Simulation summary

atomic O adsorbed on α-cristobalite SiO2(101) with 4.9 single silanols per nm², surface coverage 0.61 /nm² by r²SCAN+rVV10 (remark: this method missed its lab check; at best metastable, as a reacted form is lower in r2SCAN+rVV10; a bond of the surface opens) -> adsorption energy (negative if bound) -1.16 eV, energy of adsorption from half an isolated O2 molecule 1.67 eV